Sn11GdSr4O16 (P1) | DFT (r2SCAN) | magnetic moment: 0.00 μB/atom
SnTi7O16 (P2_1/m) | DFT (r2SCAN) | magnetic moment: 0.00 μB/atom
LiSbO3 (Pnna) | DFT (r2SCAN) | magnetic moment: 0.00 μB/atom
Ga3LiAs2Te2 (F-43m) | r2SCAN+rVV10 | magnetic moment: 0.00 μB/atom
LuAlTe3 (R3m) | HSE06+D3 | magnetic moment: 0.00 μB/atom
Fe (Cm) | DFT (r2SCAN) | magnetic moment: 2.69 μB/atom; vs experimental value: Fe (Im-3m): saturation moment per atom 2.219 μB (0 K)
CuTa3C2S2 (R-3m) | DFT (r2SCAN) | magnetic moment: 0.00 μB/atom
beta-CrHgO4 | r2SCAN+U | magnetic moment: 0.00 μB/atom
ScYGe3 (P6_3/mmc) | DFT (r2SCAN) (remark: the magnetic order is undecided) | magnetic moment: 0.09 μB/atom
Sc4Ti20N13 (C2/m) | DFT (r2SCAN) | magnetic moment: 0.00 μB/atom
Bi5Y8Pb3Te24 (Cm) | r2SCAN+rVV10 | magnetic moment: 0.00 μB/atom
RhCaH3 (Pm-3m) | DFT (r2SCAN) | magnetic moment: 0.00 μB/atom
Mo2TiSb (P4/nmm) | DFT (r2SCAN) | magnetic moment: 0.00 μB/atom
MoBeO4 (I-4) | DFT (r2SCAN) | magnetic moment: 0.00 μB/atom
Al2BeC2 (I-42d) | DFT (r2SCAN) | magnetic moment: 0.00 μB/atom
Mg19Sc4Ca6 (F-43m) | DFT (r2SCAN) (remark: the magnetic order is undecided) | magnetic moment: 0.05 μB/atom